Calculated properties

Formula, Space group, Functional, Result
In₃UI₂Cl₆, "C2/m, No. 12", r2SCAN+U, calculated band gap 0.2 eV
Fe2SbBr8, C2/m, r2SCAN+U+rVV10, nearest neighbours (Fe–Br) 2.33 Å; nearest neighbours (Sb–Br) 2.75 Å
Ti2TaNb2B6, Cmmm, r2SCAN meta-GGA, mean interband ε2 from 800 to 2500 nm 38
K₄PtO₄ (potassium platinum oxide), "C2/m, No. 12", r2SCAN meta-GGA, magnetic moment 0.0 μB/atom
La₂Au₄ZnGe₃ (lanthanum gold zinc germanide), "P4̄m2, No. 115", r2SCAN meta-GGA, elastic constant (C11) 158 GPa; elastic constant (C12) 54.7 GPa; elastic constant (C13) 87.7 GPa; elastic constant (C33) 138 GPa; elastic constant (C44) 46.2 GPa; elastic constant (C66) 30.7 GPa
CsTlOsCl6, C2, r2SCAN+rVV10, formation energy -1.1 eV/atom
intermetallic Hf₄AgIn₅, "P4/mmm, No. 123", r2SCAN meta-GGA, calculated band gap 0.0 eV
intermetallic Sc₃Ru₂In, "P4/mmm, No. 123", r2SCAN meta-GGA, states at the Fermi level 0.48 per eV per atom
intermetallic Sr₃Ca₂Au, "Immm, No. 71", r2SCAN meta-GGA, interband ε2 (0.5 eV) 87; interband ε2 (0.75 eV) 37; interband ε2 (1 eV) 18; interband ε2 (1.25 eV) 16; interband ε2 (1.5 eV) 10; interband ε2 (2 eV) 4.3
Ti3Fe4As4, Pm, r2SCAN meta-GGA, "electrons per atom (filled shells, As 4p) 3.9; band centre from the Fermi level (filled shells, As 4p) -4.40 eV"
Ni₂GaTe₃ (nickel gallium telluride), "P3̄m1, No. 164", HSE06 hybrid DFT, calculated band gap 0.0 eV
HgBeSe2, P-4m2, r2SCAN meta-GGA, mean Bader charge (Hg) 0.43 e; mean Bader charge (Be) 1.64 e; mean Bader charge (Se) -1.03 e